non-defective Al-O bond near the Al$_{2}$O$_{3}$-on-Ge(001) interface, 0.9 Å into the amorphous Al2O3 from interface 1, the upper (001) face of Ge against Al2O3, total charge 0, reaction: Al-O + H2O → Al-OH + H-O; RPBE (remark: one path at one site in one model; an end point may not be fully relaxed; more than one step, with one saddle converged; not checked against measurements); E$_{TS}$ relative to neutral site + H$_{2}$O(g) 1.05 eV
a regular As-As bond near the interface of Al2O3 on As-terminated GaAs(001), 1.5 Å into the GaAs from interface 2, the lower As-terminated (001) face of GaAs against Al2O3, total charge 0, reaction: As-As + H2O → As-OH + H-As; RPBE (remark: one path at one site in one model; may include a change elsewhere in the stack; more than one step, with one saddle converged; not checked against measurements); E$_{TS}$ relative to neutral site + H$_{2}$O(g) 2.10 eV
pristine Si-O bond near the interface of a HfO$_{2}$/SiO$_{2}$ stack on the Si(110) substrate, 1.0 Å into the amorphous SiO2 from interface 1, the upper (110) face of Si against SiO2, total charge 0, reaction: among the atoms of Si-O + H2O, a step that breaks O-H and forms O-H, O-Hf and Si-O; r²SCAN (remark: one path at one site in one model; a more direct path may be much lower; may include a change elsewhere in the stack; not checked against measurements); E$_{TS}$ relative to neutral site + H$_{2}$O(g) 0.90 eV
regular C–C bond in the near-interface region of SiO$_{2}$-covered 4H-SiC polar surfaces (structural model 4), 1.1 Å into the 4H-SiC from interface 1, the Si face, (0001), of 4H-SiC against SiO2, total charge 0, reaction: C-C + H2O → C-OH + H-C; r²SCAN (remark: one path at one site in one model; not checked against measurements); E$_{TS}$ relative to neutral site + H$_{2}$O(g) 3.20 eV; energy of the reaction-path end point relative to the neutral site and H$_{2}$O at infinite separation 1.24 eV